a free-standing (111) film of 6 cation layers cut from monoclinic (P21/c) Hf0.5Zr0.5O2, Hf and Zr in alternate planes, bare, doped with 1 Ti for Hf per 49 Å² cell, dopants in the outermost cation layer; PBEsol on r2SCAN+rVV10 geometries (remark: not checked against measurements); solution energy relative to rutile TiO<sub>2</sub> and monoclinic HfO<sub>2</sub>: -0.126 eV per Ti; Δ(E<sub>vac</sub>,near − E<sub>vac</sub>,far) on doping (faces near to and far from the dopants): 0.23 eV